HSEsol gives a sheet of 2H-SnS2 (space group P-3m1) (4 layers) an ionization potential of 7.3 eV. Measurements on SnS2 (P-3m1) find an ionisation energy of 6.44 eV (single crystal, 300 K, slight surface contamination, possible band bending, XPS).
vdW-DF-C09 gives a sheet of MoSeTe (space group P63mc) (1 layer) (remark: doubtful) an electron affinity of 3.5 eV.
PBE+D3(BJ) gives BiSb<sub>3</sub>Se<sub>2</sub>Te<sub>4</sub> (space group Cm) a lattice constant a of 19.76 Å, a lattice constant b of 4.214 Å, a lattice constant c of 7.308 Å, a density of 6.830 g/cm³, a mean distance to the nearest neighbour of 2.989 Å and a β of the conventional cell of 96.99 °.
DFT (PBEsol) predicts that carbon on the nitrogen site (C<sub>N</sub>) in Ca<sub>4</sub>In<sub>2</sub>N (space group I4<sub>1</sub>/amd) (on 1 of 4 sublattice sites) has a lattice constant a of 4.876 Å, a lattice constant c of 29.01 Å, a mean distance from the doped site to its 6 nearest neighbours of 2.432 Å and a change in volume per atom of 1.986 %.
DFT (PBEsol) gives Pd6Si2Ge (space group P-6) a bulk modulus of 189 GPa.
PET-OMat-S (machine-learned potential) gives neutral antisite molybdenum on the selenium sublattice (Mo<sub>Se</sub>) (next to 3 Mo) in MoNbSe<sub>4</sub> (space group P-6m2) (24-atom supercell, elemental reference states) (remark: doubtful: it includes the strain energy of another functional's geometry) a formation energy of 4.2 eV.
HSE03 gives neutral interstitial hydrogen (H<sub>i</sub>) in InGaSe<sub>2</sub> (space group P-3m1) (32 atoms per supercell) (remark: doubtful) a theoretical widest gap near the Fermi level of 0.652 eV, a net spin moment of the cell of 0.000 μB and a largest spin moment on one atom of 0.000 μB.
DFT (PBE) predicts that a WSiC<sub>2</sub>(11-20) slab (space group P6<sub>3</sub>mc) (4.7 Å thin film) (remark: doubtful) has a density of states within about 0.2 eV of the Fermi level of 0.328 states/eV per atom.
r2SCAN meta-GGA gives a LaTh<sub>3</sub>Zn<sub>2</sub>(110) slab (space group Fmm2) (4.8 Å thin film) a work function of 3.1 eV.
r2SCAN meta-GGA gives Ir<sub>2</sub>PdNi<sub>3</sub>Si<sub>3</sub> (space group Amm2) a volume of 12 Å³/atom.
SevenNet-l3i5 (machine-learned potential) predicts that InGa<sub>2</sub>Al<sub>2</sub>SbAs<sub>4</sub> (space group Cm) has a shear modulus (Hill average) of 26.36 GPa, a Young's modulus (Hill average) of 68.36 GPa, a highest zone-centre vibration of the computed cell of 327.7 cm⁻¹ and an energy of mixing from InGa2Al2Sb5 and InGa2Al2As5 in the Cm structure of 12.27 meV/atom.
DFT (PBEsol) gives a neutral vacant carbon site (Va<sub>C</sub>) (next to 4 Si) in PbSi<sub>2</sub>C<sub>3</sub> (space group P6<sub>3</sub>mc) (36 atoms per supercell) a mean outward shift of the defect site's first shell of neighbours of 0.014 Å and a largest shift of a host atom of 0.243 Å.
HSE06@PBE gives AlAsS<sub>2</sub>Se<sub>2</sub> (space group P-4) a theoretical widest gap near the Fermi level of 1.937 eV and a theoretical gap between filled and empty levels of 1.937 eV.
DFT (PBE) gives a neutral hafnium self-interstitial (Hf<sub>i</sub>) in monoclinic hafnium dioxide (supercell of 24 atoms, under oxygen-rich conditions) a formation energy of 16.4 eV.
DFT (PBEsol) gives Mg<sub>2</sub>SiGeN<sub>4</sub> (space group Pc) an electron effective mass of 0.31 m_e.
DFT-LDA predicts that cubic caesium hexafluoroaluminate (space group Fm-3m) (remark: doubtful: it includes the strain energy of another functional's geometry) has a formation energy of -3.4 eV/atom.
r2SCAN meta-GGA gives manganese monotelluride (MnTe) (space group Cmc2<sub>1</sub>) a largest spin moment on one atom of 4.251 μB. Experiment gives MnTe (NiAs type, P63/mmc) an ordered moment of 5 μB (for Mn).
DFT (PBE) predicts that the (110) surface of HfTiSi4 (space group F222) (6.4 Å film) has a surface energy of 2.1 J/m2.
DFT (PBE) gives a HgSnN<sub>2</sub>(11-20) slab (space group R3m) (5.4 Å thin film) an ionization potential of 5.0 eV.
DFT-LDA gives caesium chloride (CsCl) (space group Pm-3m) a bulk modulus of 25 GPa. In experiments on it, the bulk modulus is 18.2 GPa (CsCl type, 300 K, adiabatic).
r2SCAN meta-GGA predicts that antimony on the germanium site (Sb<sub>Ge</sub>) in W<sub>2</sub>GeSi<sub>3</sub> (space group P2/m) (on 1 of 4 sublattice sites) has a lattice constant a of 4.597 Å, a lattice constant b of 4.616 Å, a lattice constant c of 8.007 Å, a mean distance from the doped site to its 10 nearest neighbours of 2.734 Å and a change in volume per atom of 2.323 %.
optB88-vdW gives CdPSe3 (space group R-3) a formation energy of -0.3 eV/atom.
rev-vdW-DF2 predicts that In substituting for Ta in TaWS2Se2 (space group P-6m2) (1 in 4) has a density of states within about 0.4 eV of the Fermi level of 0.281 states/eV per atom.
r²SCAN+SOC gives a Heusler TiRu<sub>2</sub>Al(110) slab (12.8 Å thin film) a density of states within about 0.2 eV of the Fermi level of 0.668 states/eV per atom.